When monoclinic Ba3Si4P6 (space group P2_1/m) (temp. 300 K) is calculated with r2SCAN, the phonon thermal conductivity is 1.2 W/m-K, the isotope-pure lattice thermal conductivity (LTC) is 1.2 W/m-K, the polycrystalline lattice thermal conductivity (100 nm grain size) is 0.90 W/m-K, the lattice thermal diffusivity α_L is 0.79 mm²/s, the volumetric heat capacity at constant volume is 1.48 MJ/(m³ K) and the heat-capacity-weighted phonon–phonon linewidth in per cent of frequency is 3.7. When tetragonal Bi2EuO4Cl (space group P4/mmm) (temp. 300 K) is calculated with r2SCAN, the phonon thermal conductivity is 7.2 W/m-K, the isotope-pure lattice thermal conductivity (LTC) is 7.3 W/m-K, the polycrystalline lattice thermal conductivity (100 nm grain size) is 5.5 W/m-K, the lattice thermal diffusivity α_L is 3.5 mm²/s, the volumetric heat capacity at constant volume is 2.09 MJ/(m³ K) and the heat-capacity-weighted phonon–phonon linewidth in per cent of frequency is 2.5.